Relaxed structures from a DFT study of these cases:
- tetrakis(dimethylamido)hafnium adsorbed on a full inhibitor layer of 1,2-ethanedithiol (bound by ethanedithiol → C2H5S2* + ½ H2; 3.2 per nm²) on bare Ru(0001)
- the reaction [C2H4S2]H* + Hf(NMe2)4 → [C2H4S2]Hf(NMe2)3* + HNMe2 (Hf(NMe2)4 = tetrakis(dimethylamido)hafnium) at a full inhibitor layer of 1,2-ethanedithiol (bound by ethanedithiol → C2H5S2* + ½ H2; 3.2 per nm²) on bare Ru(0001)
- the reaction Hf(NMe2)4 → C8H23HfN4* + H* (by C-H scission; Hf(NMe2)4 = tetrakis(dimethylamido)hafnium) at a full inhibitor layer of 1,2-ethanedithiol (bound by ethanedithiol → C2H5S2* + ½ H2; 3.2 per nm²) on bare Ru(0001)
- the reaction Hf(NMe2)4 → Hf(NMe2)3* + NMe2* (Hf(NMe2)4 = tetrakis(dimethylamido)hafnium) at a full inhibitor layer of 1,2-ethanedithiol (bound by ethanedithiol → C2H5S2* + ½ H2; 3.2 per nm²) on bare Ru(0001)
- tetrakis(dimethylamido)hafnium adsorbed on a full inhibitor layer of 1,2-ethanedithiol (bound by ethanedithiol → C2H5S2* + ½ H2; 3.2 per nm²), less one molecule per cell, on bare Ru(0001)
- the reaction [C2H4S2]H* + Hf(NMe2)4 → [C2H4S2]Hf(NMe2)3* + HNMe2 (Hf(NMe2)4 = tetrakis(dimethylamido)hafnium) at a full inhibitor layer of 1,2-ethanedithiol (bound by ethanedithiol → C2H5S2* + ½ H2; 3.2 per nm²), less one molecule per cell, on bare Ru(0001)
- the reaction Hf(NMe2)4 → C8H23HfN4* + H* (by C-H scission; Hf(NMe2)4 = tetrakis(dimethylamido)hafnium) at a full inhibitor layer of 1,2-ethanedithiol (bound by ethanedithiol → C2H5S2* + ½ H2; 3.2 per nm²), less one molecule per cell, on bare Ru(0001)
- the reaction Hf(NMe2)4 → Hf(NMe2)3* + NMe2* (Hf(NMe2)4 = tetrakis(dimethylamido)hafnium) at a full inhibitor layer of 1,2-ethanedithiol (bound by ethanedithiol → C2H5S2* + ½ H2; 3.2 per nm²), less one molecule per cell, on bare Ru(0001)

They can include metastable forms and reference structures, such as a clean host or a free molecule. Learned potentials proposed many of the starting structures, and made any amorphous part.

A slab (C18H49HfN4Ru100S10), relaxed in r2SCAN+rVV10 with the first 50 atoms held:
182
Lattice="13.485 0 0 -6.7425 11.6784 0 0 0 30" pbc="T T F"
Ru 0 1.557 6
Ru 2.697 1.557 6
Ru 5.394 1.557 6
Ru 8.091 1.557 6
Ru 10.788 1.557 6
Ru -1.349 3.893 6
Ru 1.348 3.893 6
Ru 4.045 3.893 6
Ru 6.742 3.893 6
Ru 9.439 3.893 6
Ru -2.697 6.229 6
Ru 0 6.229 6
Ru 2.697 6.229 6
Ru 5.394 6.229 6
Ru 8.091 6.229 6
Ru -4.046 8.564 6
Ru -1.349 8.564 6
Ru 1.348 8.564 6
Ru 4.045 8.564 6
Ru 6.742 8.564 6
Ru -5.394 10.9 6
Ru -2.697 10.9 6
Ru 0 10.9 6
Ru 2.697 10.9 6
Ru 5.394 10.9 6
Ru 1.348 0.779 8.126
Ru 4.045 0.779 8.126
Ru 6.742 0.779 8.126
Ru 9.439 0.779 8.126
Ru 12.136 0.779 8.126
Ru 0 3.114 8.126
Ru 2.697 3.114 8.126
Ru 5.394 3.114 8.126
Ru 8.091 3.114 8.126
Ru 10.788 3.114 8.126
Ru -1.349 5.45 8.126
Ru 1.348 5.45 8.126
Ru 4.045 5.45 8.126
Ru 6.742 5.45 8.126
Ru 9.439 5.45 8.126
Ru -2.697 7.786 8.126
Ru 0 7.786 8.126
Ru 2.697 7.786 8.126
Ru 5.394 7.786 8.126
Ru 8.091 7.786 8.126
Ru -4.046 10.121 8.126
Ru -1.349 10.121 8.126
Ru 1.348 10.121 8.126
Ru 4.045 10.121 8.126
Ru 6.742 10.121 8.126
Ru 2.69 1.552 10.241
Ru 5.399 1.55 10.248
Ru 10.791 1.551 10.225
Ru 1.345 3.897 10.239
Ru 4.05 3.898 10.242
Ru 6.752 3.895 10.248
Ru -2.699 6.231 10.24
Ru -0.002 6.231 10.237
Ru 2.695 6.225 10.233
Ru -4.039 8.553 10.247
Ru -1.351 8.564 10.233
Ru 6.742 8.563 10.229
Ru -2.687 10.898 10.239
Ru 0.002 1.563 10.268
Ru 8.087 1.564 10.251
Ru -1.341 3.889 10.262
Ru 9.431 3.892 10.251
Ru 5.4 6.219 10.254
Ru 8.083 6.229 10.251
Ru 4.036 8.55 10.252
Ru 1.349 8.569 10.259
Ru -5.398 10.904 10.261
Ru 0.003 10.904 10.253
Ru 2.691 10.908 10.251
Ru 5.394 10.907 10.259
Ru 4.081 0.817 12.315
Ru 6.774 0.764 12.285
Ru 9.408 0.782 12.335
Ru 12.141 0.776 12.331
Ru 2.712 3.085 12.31
Ru 5.449 3.09 12.303
Ru 8.077 3.108 12.284
Ru 10.781 3.121 12.298
Ru 4.047 5.448 12.311
Ru -1.351 5.45 12.33
Ru 1.358 5.458 12.284
Ru 9.452 5.469 12.338
Ru -2.675 7.814 12.305
Ru -0.004 7.796 12.319
Ru 2.683 7.79 12.322
Ru 5.408 7.779 12.297
Ru 8.091 7.783 12.31
Ru -4.05 10.133 12.3
Ru -1.336 10.145 12.335
Ru 1.34 10.147 12.291
Ru 4.005 10.11 12.326
Ru 6.716 10.131 12.306
Ru 1.329 0.751 12.357
Ru 0.037 3.15 12.362
Ru 6.752 5.416 12.371
S 10.771 1.488 14.056
S 4.006 2.341 14.118
S 2.673 6.074 14.072
S 6.742 8.449 14.066
S -1.411 8.615 14.118
S -2.711 5.521 14.226
S -4.615 11.254 14.233
S 3.384 9.97 14.583
S 0.375 3.165 14.706
S 6.949 5.119 14.709
H 7.904 0.685 14.969
H 6.092 4.106 14.992
H 10.733 4.421 15.047
H 3.868 8.788 15.039
H 0.09 5.547 15.113
H -3.618 8.466 15.101
H -5.511 10.652 15.075
H -0.887 3.072 15.203
H 6.176 0.783 15.277
H 4.995 6.407 15.313
H 5.491 10.889 15.336
H -2.459 11.212 15.266
C -2.646 8.121 15.46
H 0.283 10.921 15.468
C 3.348 0.013 15.562
C 7.107 0.321 15.638
C 0.69 4.768 15.59
C 2.151 5.17 15.623
C 3.51 1.498 15.72
H 2.827 4.315 15.703
C 6 6.332 15.738
C -2.628 6.645 15.736
C 4.467 10.972 15.71
C 10.762 0.731 15.763
C 6.667 7.683 15.768
H 1.398 8.214 15.844
H 2.581 1.977 16.039
H 7.694 7.637 16.142
H 9.748 0.831 16.158
H -3.495 6.344 16.332
H -1.715 6.345 16.255
H 11.454 1.32 16.371
H 4.308 1.724 16.432
H 6.091 8.374 16.391
H -2.361 8.667 16.368
H 2.331 5.851 16.458
H -3.778 11.232 16.478
H 8.217 2.523 16.587
H 0.332 4.589 16.61
H -0.019 8.949 16.579
H 5.955 5.904 16.745
H 4.376 10.507 16.698
C 0.897 8.389 16.807
N 7.365 0.633 17.032
H 6.509 2.569 17.011
C 7.46 2.06 17.242
H 0.578 7.411 17.209
H 3.54 8.174 17.218
N 1.722 9.113 17.755
C 2.915 8.388 18.103
H 7.718 2.286 18.28
Hf 0.849 10.834 18.423
H 10.147 0.196 18.521
H 2.683 7.414 18.565
H -3.003 10.762 18.601
H 4.807 0.492 18.762
H 3.521 8.956 18.815
H -2.096 8.516 18.997
N -1 10.327 19.124
C -2.163 11.185 19.177
C 9.966 0.378 19.59
H -0.419 8.354 19.551
C -1.304 8.993 19.599
H 10.101 1.458 19.757
N 1.9 11.606 19.97
H 4.016 11.532 20.145
H -2.522 11.324 20.208
H -1.656 9.001 20.642
C 8.349 0.182 21.359
H 8.402 1.256 21.594
H 0.602 11.51 21.602
H 2.316 11.349 22.026

A slab (C18H49HfN4Ru100S10), relaxed in r2SCAN+rVV10 with the first 50 atoms held:
182
Lattice="13.485 0 0 -6.7425 11.6784 0 0 0 30" pbc="T T F"
Ru 0 1.557 6
Ru 2.697 1.557 6
Ru 5.394 1.557 6
Ru 8.091 1.557 6
Ru 10.788 1.557 6
Ru -1.349 3.893 6
Ru 1.348 3.893 6
Ru 4.045 3.893 6
Ru 6.742 3.893 6
Ru 9.439 3.893 6
Ru -2.697 6.229 6
Ru 0 6.229 6
Ru 2.697 6.229 6
Ru 5.394 6.229 6
Ru 8.091 6.229 6
Ru -4.046 8.564 6
Ru -1.349 8.564 6
Ru 1.348 8.564 6
Ru 4.045 8.564 6
Ru 6.742 8.564 6
Ru -5.394 10.9 6
Ru -2.697 10.9 6
Ru 0 10.9 6
Ru 2.697 10.9 6
Ru 5.394 10.9 6
Ru 1.348 0.779 8.126
Ru 4.045 0.779 8.126
Ru 6.742 0.779 8.126
Ru 9.439 0.779 8.126
Ru 12.136 0.779 8.126
Ru 0 3.114 8.126
Ru 2.697 3.114 8.126
Ru 5.394 3.114 8.126
Ru 8.091 3.114 8.126
Ru 10.788 3.114 8.126
Ru -1.349 5.45 8.126
Ru 1.348 5.45 8.126
Ru 4.045 5.45 8.126
Ru 6.742 5.45 8.126
Ru 9.439 5.45 8.126
Ru -2.697 7.786 8.126
Ru 0 7.786 8.126
Ru 2.697 7.786 8.126
Ru 5.394 7.786 8.126
Ru 8.091 7.786 8.126
Ru -4.046 10.121 8.126
Ru -1.349 10.121 8.126
Ru 1.348 10.121 8.126
Ru 4.045 10.121 8.126
Ru 6.742 10.121 8.126
Ru 5.399 1.55 10.247
Ru 2.689 1.552 10.241
Ru 10.791 1.55 10.224
Ru 1.346 3.897 10.239
Ru 4.051 3.899 10.242
Ru 6.752 3.895 10.248
Ru 9.431 3.892 10.25
Ru -2.698 6.232 10.24
Ru 0 6.23 10.235
Ru 2.696 6.226 10.232
Ru -4.037 8.553 10.245
Ru -1.351 8.564 10.233
Ru 6.743 8.563 10.228
Ru -2.686 10.899 10.237
Ru 0.002 1.563 10.267
Ru 8.087 1.565 10.251
Ru -1.34 3.889 10.26
Ru 5.401 6.219 10.254
Ru 8.083 6.23 10.251
Ru 1.35 8.57 10.258
Ru 4.036 8.55 10.254
Ru -5.397 10.904 10.26
Ru 0.003 10.904 10.25
Ru 2.69 10.908 10.252
Ru 5.393 10.907 10.259
Ru 4.083 0.816 12.312
Ru 6.774 0.762 12.283
Ru 9.407 0.78 12.336
Ru 12.139 0.776 12.328
Ru 2.712 3.084 12.309
Ru 5.451 3.087 12.3
Ru 8.077 3.106 12.281
Ru 10.78 3.119 12.294
Ru 4.049 5.448 12.308
Ru -1.349 5.45 12.327
Ru 1.359 5.458 12.281
Ru 9.452 5.469 12.336
Ru -2.674 7.815 12.301
Ru -0.005 7.797 12.315
Ru 2.681 7.794 12.322
Ru 5.411 7.778 12.296
Ru 8.094 7.782 12.307
Ru -4.05 10.134 12.296
Ru -1.333 10.144 12.333
Ru 1.337 10.146 12.285
Ru 4.005 10.108 12.329
Ru 6.717 10.131 12.302
Ru 1.328 0.751 12.356
Ru 0.039 3.149 12.36
Ru 6.754 5.413 12.366
S 10.77 1.487 14.056
S 4.009 2.344 14.116
S 2.676 6.076 14.067
S 6.75 8.444 14.068
S -1.402 8.619 14.124
S -2.707 5.509 14.222
S -4.603 11.251 14.23
S 3.455 9.955 14.61
S 0.373 3.168 14.703
S 6.945 5.108 14.705
H 7.935 0.666 14.983
H 6.082 4.098 14.979
H 10.739 4.41 15.047
H 3.998 8.786 15.029
H 0.091 5.553 15.095
H -3.637 8.428 15.052
H -5.492 10.651 15.084
H -0.891 3.081 15.197
H -2.432 11.218 15.232
H 6.219 0.839 15.324
H 4.995 6.404 15.301
H 5.561 10.932 15.284
C -2.664 8.113 15.434
C 3.374 0.005 15.546
H 0.268 10.945 15.519
C 0.687 4.777 15.581
C 2.149 5.175 15.619
C 7.138 0.344 15.672
C 3.526 1.491 15.715
H 2.823 4.319 15.701
C 5.997 6.323 15.731
C -2.617 6.639 15.723
C 4.55 10.984 15.696
C 10.803 0.729 15.762
C 6.673 7.669 15.768
H 1.392 8.253 15.862
H 2.595 1.962 16.039
H 7.699 7.614 16.141
H 9.792 0.796 16.17
H -1.69 6.36 16.229
H -3.468 6.332 16.338
H -2.414 8.672 16.343
H 11.486 1.337 16.362
H 4.325 1.717 16.426
H 6.102 8.361 16.395
H 2.328 5.858 16.452
H -3.734 11.212 16.464
H 8.339 2.524 16.576
H 0.323 4.605 16.6
H -0.042 8.945 16.608
H 5.944 5.893 16.737
H 4.51 10.521 16.689
C 0.885 8.4 16.826
H 6.639 2.626 17.021
N 7.436 0.665 17.056
C 7.577 2.091 17.246
H 0.588 7.409 17.212
H 3.529 8.227 17.234
N 1.694 9.122 17.787
C 2.901 8.414 18.123
H 7.856 2.321 18.279
Hf 0.87 10.866 18.454
H 10.196 0.238 18.559
H 2.687 7.429 18.57
H -2.95 11.05 18.634
H 3.495 8.981 18.845
H 4.971 0.675 18.867
H -2.237 8.721 18.948
N -0.996 10.425 19.155
C -2.085 11.373 19.236
H -0.58 8.396 19.492
C 10.018 0.383 19.634
C -1.41 9.103 19.57
H 10.156 1.456 19.839
N 1.95 11.605 20.001
H 4.066 11.517 20.172
H -2.444 11.497 20.269
H -1.764 9.093 20.613
C 8.409 0.122 21.402
H 0.66 11.447 21.634
H 8.473 1.183 21.686
H 2.376 11.252 22.04

A slab (C18H49HfN4Ru100S10), relaxed in r2SCAN+rVV10 with the first 50 atoms held:
182
Lattice="13.485 0 0 -6.7425 11.6784 0 0 0 30" pbc="T T F"
Ru 0 1.557 6
Ru 2.697 1.557 6
Ru 5.394 1.557 6
Ru 8.091 1.557 6
Ru 10.788 1.557 6
Ru -1.349 3.893 6
Ru 1.348 3.893 6
Ru 4.045 3.893 6
Ru 6.742 3.893 6
Ru 9.439 3.893 6
Ru -2.697 6.229 6
Ru 0 6.229 6
Ru 2.697 6.229 6
Ru 5.394 6.229 6
Ru 8.091 6.229 6
Ru -4.046 8.564 6
Ru -1.349 8.564 6
Ru 1.348 8.564 6
Ru 4.045 8.564 6
Ru 6.742 8.564 6
Ru -5.394 10.9 6
Ru -2.697 10.9 6
Ru 0 10.9 6
Ru 2.697 10.9 6
Ru 5.394 10.9 6
Ru 1.348 0.779 8.126
Ru 4.045 0.779 8.126
Ru 6.742 0.779 8.126
Ru 9.439 0.779 8.126
Ru 12.136 0.779 8.126
Ru 0 3.114 8.126
Ru 2.697 3.114 8.126
Ru 5.394 3.114 8.126
Ru 8.091 3.114 8.126
Ru 10.788 3.114 8.126
Ru -1.349 5.45 8.126
Ru 1.348 5.45 8.126
Ru 4.045 5.45 8.126
Ru 6.742 5.45 8.126
Ru 9.439 5.45 8.126
Ru -2.697 7.786 8.126
Ru 0 7.786 8.126
Ru 2.697 7.786 8.126
Ru 5.394 7.786 8.126
Ru 8.091 7.786 8.126
Ru -4.046 10.121 8.126
Ru -1.349 10.121 8.126
Ru 1.348 10.121 8.126
Ru 4.045 10.121 8.126
Ru 6.742 10.121 8.126
Ru 2.69 1.555 10.24
Ru 10.798 1.552 10.217
Ru 1.341 3.904 10.229
Ru 4.052 3.9 10.241
Ru -2.705 6.229 10.236
Ru -0.003 6.231 10.236
Ru 2.696 6.226 10.23
Ru 8.082 6.228 10.248
Ru -4.042 8.555 10.243
Ru -1.353 8.563 10.23
Ru 6.743 8.564 10.223
Ru -2.684 10.911 10.237
Ru 5.396 10.908 10.246
Ru 5.412 1.541 10.259
Ru 0.007 1.568 10.258
Ru 8.083 1.557 10.277
Ru -1.344 3.891 10.255
Ru 6.752 3.887 10.258
Ru 9.429 3.892 10.255
Ru 5.399 6.222 10.25
Ru 1.352 8.565 10.251
Ru 4.036 8.551 10.25
Ru -5.396 10.907 10.254
Ru 0.012 10.913 10.264
Ru 2.683 10.909 10.25
Ru 4.059 0.83 12.325
Ru 12.153 0.785 12.307
Ru 2.699 3.099 12.293
Ru 5.438 3.102 12.298
Ru 8.072 3.126 12.305
Ru 10.783 3.126 12.29
Ru 4.053 5.448 12.309
Ru -1.359 5.452 12.325
Ru 1.36 5.463 12.28
Ru 9.442 5.462 12.339
Ru -2.683 7.81 12.295
Ru -0.008 7.8 12.312
Ru 2.68 7.809 12.325
Ru 5.411 7.785 12.29
Ru 8.096 7.782 12.301
Ru -4.047 10.138 12.295
Ru -1.349 10.133 12.307
Ru 1.355 10.098 12.29
Ru 4.024 10.106 12.326
Ru 6.719 10.137 12.291
Ru 1.331 0.754 12.355
Ru 9.46 0.787 12.356
Ru 0.034 3.163 12.355
Ru 6.741 5.43 12.369
Ru 6.756 0.759 12.484
H 8.174 -0.001 13.324
S 6.762 8.48 14.038
S 10.858 1.507 14.057
S 3.911 2.38 14.122
S 2.679 6.103 14.053
S -1.449 8.594 14.095
S -2.731 5.529 14.226
S -4.643 11.25 14.225
S 3.581 10.024 14.636
S 0.316 3.277 14.698
S 6.847 5.22 14.715
C 6.606 0.503 14.783
H 8.163 2.613 14.764
H 5.753 1.171 14.92
H -0.442 11.137 14.862
H 5.945 4.245 14.984
H 10.704 4.428 15.047
H -5.551 10.627 15.039
H 0.07 5.667 15.081
H 4.057 8.827 15.054
H 5.772 10.884 15.15
H -0.957 3.235 15.172
H -3.595 8.509 15.18
H 4.931 6.571 15.308
H -2.558 11.338 15.428
C -2.622 8.124 15.492
C 3.207 0.105 15.616
C 0.651 4.881 15.572
C 2.114 5.264 15.625
H 1.538 8.28 15.595
C 4.8 10.989 15.637
N 7.637 0.808 15.714
C 11.148 0.76 15.734
C 3.274 1.603 15.7
C 5.932 6.459 15.736
C -2.649 6.643 15.749
C 7.897 2.224 15.772
H 2.778 4.406 15.755
C 6.654 7.778 15.763
H 2.291 2.038 15.889
H 0.237 9.397 15.941
H 7.007 2.79 16.092
H 7.675 7.693 16.142
H 11.961 1.334 16.187
H 10.233 0.918 16.309
H -1.752 6.312 16.276
H -3.532 6.356 16.327
H 2.281 5.975 16.439
H 6.106 8.506 16.369
H -2.273 8.648 16.389
C 0.953 8.713 16.419
H 3.976 1.922 16.471
H 8.718 2.471 16.453
H -3.972 11.35 16.521
H 0.275 4.713 16.588
H 4.821 10.53 16.632
H 5.868 6.029 16.741
H 0.358 7.907 16.883
H 3.453 8.148 17.279
N 1.763 9.413 17.394
Hf 1.232 11.37 17.445
H 5.759 1.655 17.936
C 2.738 8.559 18.015
H 4.316 0.681 18.243
N -0.599 11.307 18.339
C 5.366 0.829 18.539
H 2.262 7.696 18.508
H -2.229 9.994 18.624
H 4.084 11.209 18.564
N 9.161 0.807 18.67
H 11.233 1.239 18.757
H 3.308 9.096 18.776
H -0.619 9.27 18.831
C 10.512 0.459 19.048
H 7.712 2.286 19.028
H 9.378 2.879 19.035
C -1.208 10.174 18.999
C 8.734 2.029 19.315
H 5.359 1.153 19.592
H 10.608 0.313 20.135
H -1.291 10.326 20.087
H 8.761 1.944 20.412

A slab (C18H49HfN4Ru100S10), relaxed in r2SCAN+rVV10 with the first 50 atoms held:
182
Lattice="13.485 0 0 -6.7425 11.6784 0 0 0 30" pbc="T T F"
Ru 0 1.557 6
Ru 2.697 1.557 6
Ru 5.394 1.557 6
Ru 8.091 1.557 6
Ru 10.788 1.557 6
Ru -1.349 3.893 6
Ru 1.348 3.893 6
Ru 4.045 3.893 6
Ru 6.742 3.893 6
Ru 9.439 3.893 6
Ru -2.697 6.229 6
Ru 0 6.229 6
Ru 2.697 6.229 6
Ru 5.394 6.229 6
Ru 8.091 6.229 6
Ru -4.046 8.564 6
Ru -1.349 8.564 6
Ru 1.348 8.564 6
Ru 4.045 8.564 6
Ru 6.742 8.564 6
Ru -5.394 10.9 6
Ru -2.697 10.9 6
Ru 0 10.9 6
Ru 2.697 10.9 6
Ru 5.394 10.9 6
Ru 1.348 0.779 8.126
Ru 4.045 0.779 8.126
Ru 6.742 0.779 8.126
Ru 9.439 0.779 8.126
Ru 12.136 0.779 8.126
Ru 0 3.114 8.126
Ru 2.697 3.114 8.126
Ru 5.394 3.114 8.126
Ru 8.091 3.114 8.126
Ru 10.788 3.114 8.126
Ru -1.349 5.45 8.126
Ru 1.348 5.45 8.126
Ru 4.045 5.45 8.126
Ru 6.742 5.45 8.126
Ru 9.439 5.45 8.126
Ru -2.697 7.786 8.126
Ru 0 7.786 8.126
Ru 2.697 7.786 8.126
Ru 5.394 7.786 8.126
Ru 8.091 7.786 8.126
Ru -4.046 10.121 8.126
Ru -1.349 10.121 8.126
Ru 1.348 10.121 8.126
Ru 4.045 10.121 8.126
Ru 6.742 10.121 8.126
Ru 2.69 1.555 10.239
Ru 10.798 1.551 10.216
Ru 1.341 3.905 10.23
Ru 4.052 3.901 10.242
Ru -2.705 6.229 10.239
Ru -0.003 6.231 10.235
Ru 2.696 6.226 10.232
Ru 5.398 6.222 10.249
Ru 8.083 6.227 10.249
Ru -4.04 8.553 10.243
Ru -1.353 8.563 10.23
Ru 1.352 8.563 10.248
Ru 6.743 8.564 10.222
Ru -2.685 10.91 10.236
Ru 5.393 10.906 10.247
Ru 5.412 1.542 10.257
Ru 0.007 1.567 10.257
Ru 8.084 1.557 10.277
Ru -1.345 3.892 10.255
Ru 6.751 3.888 10.259
Ru 9.43 3.893 10.258
Ru 4.035 8.551 10.253
Ru -5.397 10.907 10.252
Ru 0.012 10.911 10.26
Ru 2.684 10.906 10.251
Ru 4.06 0.829 12.32
Ru 12.154 0.784 12.306
Ru 2.696 3.098 12.293
Ru 5.432 3.102 12.299
Ru 8.074 3.131 12.305
Ru 10.784 3.123 12.29
Ru -1.356 5.452 12.327
Ru 1.358 5.464 12.282
Ru 4.047 5.452 12.311
Ru 9.443 5.464 12.344
Ru -2.681 7.813 12.301
Ru -0.009 7.801 12.31
Ru 2.679 7.81 12.323
Ru 5.411 7.786 12.289
Ru 8.097 7.782 12.3
Ru -4.049 10.136 12.291
Ru -1.349 10.137 12.307
Ru 1.355 10.095 12.287
Ru 4.02 10.105 12.339
Ru 6.72 10.137 12.289
Ru 1.332 0.752 12.352
Ru 9.463 0.784 12.35
Ru 0.035 3.158 12.353
Ru 6.734 5.435 12.368
Ru 6.753 0.764 12.476
H 1.44 11.654 13.306
S 6.766 8.49 14.033
S 10.861 1.504 14.058
S 3.914 2.374 14.121
S 2.671 6.085 14.069
S -1.43 8.61 14.096
S -2.719 5.529 14.226
S -4.638 11.243 14.221
H 8.272 2.745 14.593
C 6.645 0.628 14.747
S 0.329 3.199 14.698
S 6.802 5.248 14.713
S 3.617 10.027 14.677
H 5.781 1.268 14.942
H -0.364 11.242 14.882
H 5.886 4.284 14.977
H 10.728 4.427 15.047
H -5.537 10.622 15.046
H 0.102 5.579 15.102
H 4.109 8.834 15.083
H 5.799 10.951 15.128
H -0.948 3.181 15.16
H -3.558 8.515 15.213
H 4.906 6.625 15.306
H 1.138 8.761 15.338
H -2.519 11.285 15.337
C -2.581 8.122 15.503
C 3.26 0.056 15.579
N 7.748 0.97 15.594
C 8.042 2.366 15.619
C 0.687 4.79 15.581
C 2.155 5.16 15.609
C 4.838 11.02 15.643
C 11.121 0.771 15.747
C 3.355 1.547 15.71
H 2.815 4.292 15.663
C 5.904 6.495 15.733
C -2.614 6.639 15.75
C 6.651 7.8 15.762
H 2.394 1.994 15.974
H 7.191 2.966 15.971
H 7.673 7.693 16.137
H 11.893 1.376 16.231
H 8.907 2.593 16.25
H 10.179 0.854 16.29
H -1.713 6.299 16.266
H -3.491 6.356 16.339
H 4.114 1.81 16.447
H 0.335 7.594 16.393
C 1.074 8.411 16.368
H 6.122 8.54 16.37
H -2.211 8.638 16.397
H 2.357 5.818 16.457
H -3.884 11.277 16.489
H 0.325 4.619 16.602
H 2.052 7.975 16.636
H 4.898 10.571 16.639
H 5.833 6.06 16.736
N 0.723 9.474 17.271
Hf 0.715 11.504 17.272
H 6.324 2.568 17.995
N 5.78 0.546 18.225
H 4.628 2.314 18.408
N 9.029 0.323 18.484
H 3.207 10.114 18.478
H 3.761 0.098 18.648
C 5.649 1.941 18.586
C 0.566 8.983 18.629
H -1.9 10.378 18.58
H 10.186 2.079 18.713
H 8.436 2.33 18.717
H -0.296 8.304 18.724
H 4.322 11.477 18.692
C 3.317 11.097 18.942
C -1.966 11.424 18.889
C 9.225 1.645 19.035
H 1.458 8.433 18.968
H 0.409 9.808 19.338
H 5.869 2.12 19.651
H 3.292 10.965 20.035
H -1.873 11.46 19.988
H 9.228 1.633 20.136

A slab (C10H25Ru100S10), relaxed in r2SCAN+rVV10 with the first 50 atoms held:
145
Lattice="13.485 0 0 -6.7425 11.6784 0 0 0 25" pbc="T T F"
Ru 0 1.557 6
Ru 2.697 1.557 6
Ru 5.394 1.557 6
Ru 8.091 1.557 6
Ru 10.788 1.557 6
Ru -1.349 3.893 6
Ru 1.348 3.893 6
Ru 4.045 3.893 6
Ru 6.742 3.893 6
Ru 9.439 3.893 6
Ru -2.697 6.229 6
Ru 0 6.229 6
Ru 2.697 6.229 6
Ru 5.394 6.229 6
Ru 8.091 6.229 6
Ru -4.046 8.564 6
Ru -1.349 8.564 6
Ru 1.348 8.564 6
Ru 4.045 8.564 6
Ru 6.742 8.564 6
Ru -5.394 10.9 6
Ru -2.697 10.9 6
Ru 0 10.9 6
Ru 2.697 10.9 6
Ru 5.394 10.9 6
Ru 1.348 0.779 8.126
Ru 4.045 0.779 8.126
Ru 6.742 0.779 8.126
Ru 9.439 0.779 8.126
Ru 12.136 0.779 8.126
Ru 0 3.114 8.126
Ru 2.697 3.114 8.126
Ru 5.394 3.114 8.126
Ru 8.091 3.114 8.126
Ru 10.788 3.114 8.126
Ru -1.349 5.45 8.126
Ru 1.348 5.45 8.126
Ru 4.045 5.45 8.126
Ru 6.742 5.45 8.126
Ru 9.439 5.45 8.126
Ru -2.697 7.786 8.126
Ru 0 7.786 8.126
Ru 2.697 7.786 8.126
Ru 5.394 7.786 8.126
Ru 8.091 7.786 8.126
Ru -4.046 10.121 8.126
Ru -1.349 10.121 8.126
Ru 1.348 10.121 8.126
Ru 4.045 10.121 8.126
Ru 6.742 10.121 8.126
Ru 2.689 1.551 10.241
Ru 5.4 1.55 10.246
Ru 10.791 1.55 10.225
Ru 1.345 3.897 10.238
Ru 4.051 3.899 10.242
Ru 6.753 3.896 10.247
Ru -2.699 6.233 10.239
Ru -0.001 6.23 10.235
Ru 2.696 6.225 10.232
Ru -4.038 8.553 10.249
Ru -1.351 8.564 10.234
Ru 6.743 8.564 10.229
Ru -2.686 10.898 10.24
Ru 0.002 1.562 10.27
Ru 8.085 1.562 10.251
Ru -1.341 3.889 10.261
Ru 9.432 3.891 10.251
Ru 5.4 6.219 10.255
Ru 8.083 6.231 10.25
Ru 1.35 8.569 10.258
Ru 4.037 8.55 10.252
Ru -5.398 10.903 10.262
Ru 0.002 10.906 10.255
Ru 2.692 10.907 10.254
Ru 5.393 10.907 10.263
Ru 4.082 0.819 12.311
Ru 6.776 0.763 12.289
Ru 9.4 0.783 12.34
Ru 12.143 0.773 12.334
Ru 2.71 3.086 12.307
Ru 5.45 3.087 12.302
Ru 8.076 3.105 12.283
Ru 10.78 3.122 12.296
Ru -1.351 5.449 12.328
Ru 4.047 5.449 12.312
Ru 1.357 5.457 12.28
Ru 9.452 5.471 12.336
Ru -2.672 7.815 12.308
Ru -0.004 7.793 12.314
Ru 2.684 7.788 12.319
Ru 5.408 7.779 12.297
Ru 8.092 7.783 12.311
Ru -4.049 10.134 12.301
Ru -1.335 10.144 12.338
Ru 4.004 10.109 12.327
Ru 6.717 10.132 12.309
Ru 1.337 10.153 12.296
Ru 1.33 0.751 12.358
Ru 0.038 3.148 12.359
Ru 6.753 5.417 12.369
S 10.764 1.496 14.046
S 4.019 2.358 14.105
S 2.663 6.083 14.067
S 6.742 8.457 14.062
S -1.383 8.614 14.122
S -2.709 5.517 14.22
S -4.584 11.264 14.239
S 3.319 9.95 14.568
S 0.398 3.162 14.698
S 6.957 5.124 14.707
H 6.1 4.112 14.987
H 10.737 4.416 15.04
H 3.822 8.784 15.047
H 0.053 5.539 15.079
H -3.595 8.467 15.096
H -5.469 10.667 15.098
H -0.856 3.021 15.206
H -2.4 11.234 15.209
H 5.003 6.41 15.304
H 5.376 10.918 15.392
C 3.411 0.019 15.542
C -2.625 8.116 15.454
C 0.661 4.778 15.574
C 2.11 5.217 15.631
C 10.614 0.742 15.744
C 3.568 1.505 15.709
C 6.007 6.338 15.732
C -2.62 6.638 15.728
C 4.336 10.988 15.726
H 2.803 4.382 15.765
C 6.672 7.689 15.764
H 9.567 0.841 16.038
H 2.647 1.979 16.055
H 7.699 7.644 16.135
H -1.711 6.33 16.248
H -3.491 6.346 16.322
H 11.245 1.333 16.413
H 4.385 1.731 16.399
H 2.246 5.933 16.446
H 6.096 8.379 16.388
H -2.337 8.655 16.362
H -3.682 11.224 16.465
H 0.29 4.599 16.589
H 5.96 5.911 16.739
H 4.221 10.538 16.717
